HSE06 run on (110) AuPd4Zn5 surface [P4/mmm], 6.1 Å thick film (remark: doubtful: it includes the strain energy of another functional's geometry) finished: surface energy = 1.2 J/m2
HSE06 run on TiMoSi4 [C2/m], (001) surface, 7.1 Å film finished: work function = 4.3 eV
BEEF-vdW run on AlFe5Si4 [P4/mmm] finished: theoretical band gap = 0.0 eV
r2SCAN+SOC run on Pt2RhSc [P4/mmm], substitutional hafnium on the scandium site, on 1 of 8 sublattice sites finished: density of states within about 0.4 eV of the Fermi level = 0.734 states/eV per atom
r2SCAN run on wurtzite CdO [P63mc], (11-20) surface, 3.6 Å film (remark: doubtful: it includes the strain energy of another functional's geometry) finished: surface energy = 0.9 J/m2; vs measured: CdO (Fm-3m): mean surface energy = 0.5 J/m² (rough surface enthalpy from heat of dissolution of powder, heat of solution calorimetry)
PBEsol run on As3PS2Sc6 [P-1], substitutional selenium on the sulfur site, on 1 of 6 sublattice sites finished: density of states within about 0.4 eV of the Fermi level = 0.299 states/eV per atom
PBEsol run on (111) alpha′-Ag3In surface, 4.8 Å thick film (remark: doubtful: the k-mesh, or the interpolation on it, may be too coarse) finished: density of states within about 0.2 eV of the Fermi level = 0.185 states/eV per atom
LDA+U run on CoCNO2H5Cl2 [C2/c], neutral cobalt vacancy, simulation box of 48 atoms finished: theoretical gap between filled and empty levels = 0.565 eV
r2SCAN run on Ge6Mo2Ti [C222], neutral molybdenum vacancy, simulation box of 36 atoms finished: mean outward shift of the defect site's first shell of neighbours = -0.060 Å, largest shift of a host atom = 0.139 Å
LDA run on AlAsIn2P2 [P3m1], neutral aluminum-on-indium antisite defect (site 3 of 4), simulation box of 48 atoms finished: theoretical widest gap near the Fermi level = 0.477 eV, theoretical gap between filled and empty levels = 0.477 eV
LDA run on BaMnAl3 [Pm-3m], K substituting for Ba, 1 in 8 (remark: doubtful: it includes the strain energy of another functional's geometry) finished: substitution energy = 1.4 eV
HSE12 run on ScSe3Si [R-3], sheet, 2 layers thick finished: theoretical band gap = 2.4 eV
PBEsol run on GeHfMg2O6 [R3] (remark: doubtful) finished: hole mass (harmonic mean over directions) = 1.676 m_e
r2SCAN run on CsRbBr2F2 [I4mm], K substituting for Rb, 1 in 5 finished: substitution energy = 0.1 eV
PBEsol run on Se4Ti5 [I4/m], substitutional zirconium on the titanium site (7-fold site), on 1 of 15 sublattice sites finished: substitution energy = 0.1 eV
PBEsol run on In2Pd3S2 [R-3m], neutral oxygen interstitial, simulation box of 28 atoms finished: density of states within about 0.4 eV of the Fermi level = 0.399 states/eV per atom
PBEsol run on (10-10) AlO3Sn surface [P-31m], 8.6 Å thick film finished: electron affinity = 5.1 eV
HSE12 run on (100) AlTaY surface [P4/nmm], 10.1 Å thick film finished: theoretical band gap = 0.0 eV
r2SCAN run on TiCoNi2Al4 [P4/mmm], Hf substituting for Ti, 1 in 4 finished: substitution energy = 0.5 eV
HSE06 run on AlAsCdSe [R3m] finished: lattice constant a = 4.125 Å, lattice constant c = 20.73 Å, density = 4.783 g/cm³, mean distance to the nearest neighbour = 2.485 Å, shortest distance between two atoms = 2.421 Å
r2SCAN run on ScNi2Cu4 [I4/mmm], (101) surface, 11.2 Å film finished: mean distance to the nearest neighbour = 2.404 Å, distance between the film's outermost nuclei = 9.707 Å, shortest distance between two atoms = 2.322 Å
r2SCAN+D3(BJ) run on BrGa2ITe2 [Cm], neutral iodine-on-bromine antisite defect, simulation box of 36 atoms finished: mean outward shift of the defect site's first shell of neighbours = 0.046 Å, largest shift of a host atom = 0.047 Å
r2SCAN+D3(BJ)-ATM run on Li3TaO4 [C2/m], (010) surface, 7.6 Å film finished: ionization energy = 7.0 eV
HSE06+D3(BJ) run on P2Se4Zr5 [C2/m] finished: density of states within about 0.4 eV of the Fermi level = 0.228 states/eV per atom